Calculated properties

We ran rev-vdW-DF2 on RbTl4Br5 [Cmcm] and found that its formation energy is -1.03 eV per atom.

We ran r2SCAN+U on Li$_2$Cr$_3$NbO$_8$ [P6$_3$mc] and found that its net magnetic moment is 0.00 μB per atom.

We ran r²SCAN on Na$_2$TlVO$_4$ [I-42m] and found that its density is 4.93 g/cm³ and its cohesive energy is 4.64 eV/atom.

When ZrSiH [Cmcm] is calculated with PBE, the density is 5.37 g/cm³, the energy above competing phases is 106 meV/atom, the cohesive energy is 4.87 eV/atom and the states at Fermi level is 0.39 per eV per atom.

When Hf2S [P63/mmc] (no spin) is calculated with HSE06+D3, the formation energy is -1.27 eV per atom.

We ran r²SCAN on Li2Se [F-43m] and found that its net magnetic moment is 0.00 μB per atom.

We ran r²SCAN on BaRu$_2$O$_6$ [P-31m] and found that its largest atomic moment is 1.60 μB and its magnetisation is 0.52 T.

We ran HSE06 on SrGa2Se4 [Cccm] and found that its computed least direct gap is 2.90 eV.

We ran PBEsol on MgNiSi2 [Cmcm] and found that its net magnetic moment is 0.00 μB per atom.

When LuMn$_2$Ge$_2$ [I4/mmm] is calculated with r²SCAN, the density is 8.28 g/cm³, the energy above competing phases is -26 meV/atom, the cohesive energy is 4.21 eV/atom and the states at Fermi level is 0.62 per eV per atom.

When LiFeO$_2$ [Pnnm] is calculated with r2SCAN+U, the volume is 8.7 Å³ per atom.

When Sr$_3$AsCl$_3$ [Pm-3m] is calculated with r²SCAN, the bulk modulus is 35 GPa.

When B$_2$O$_3$ [Pc] is calculated with r²SCAN, the formation energy is -2.52 eV per atom. When B2O3 (phase not stated) is measured, the formation enthalpy is -1273 kJ/mol (298 K).

We ran r²SCAN on Na$_2$CdO$_2$ [P2$_1$/c] and found that its computed band gap is 1.36 eV.

When Pd$_2$Ta$_4$O$_{13}$ [P-1] is calculated with r²SCAN, the density is 6.82 g/cm³, the energy above competing phases is 162 meV/atom, the cohesive energy is 6.30 eV/atom and the states at Fermi level is 0.31 per eV per atom.

We ran r2SCAN+rVV10 with independent particles and HSE06's gap, where absorption reaches 1 per μm on CuPt-ordered Ga$_2$AsP (gap: HSE06, wavelength: 589, thickness: 500) and found that its photon energy at which absorption reaches 1 per μm is 2.17 eV.